{"formula": "AsAuBa3", "sg": "C2/m, no. 12", "xc": "r²SCAN+rVV10", "net spin moment (with spin-orbit coupling) [μB per formula unit]": 0.09}
{"formula": "AlO5Ra3", "sg": "I4/mcm, no. 140", "xc": "r2SCAN", "net spin moment (with spin-orbit coupling) [μB per formula unit]": 0.97}